Computed values

A neutral P atom on C's site in H-covered 3C-SiC(001) 2×1 surface (1.52 nm² cell) was studied in r²SCAN+rVV10 (remark: a carrier lies partly on the slab's underside), where its mean distance from P in the second atomic layer to its bonded host neighbours equals 2.21 Å, its ⟨d(P–host)⟩, layer 4, between dimer rows equals 2.17 Å, its mean P–host bond distance at a fourth-layer site beneath a dimer row equals 2.15 Å, its average P–host bond length for P in the sixth atomic layer equals 2.15 Å and its mean length of the P atom's bonds to the host (in the eighth atomic layer) equals 2.16 Å.